## tetragonal Mg3MnTe4 (space group P-4m2), (100) facet
DFT (r2SCAN) results
E_surf: 0.39 J/m2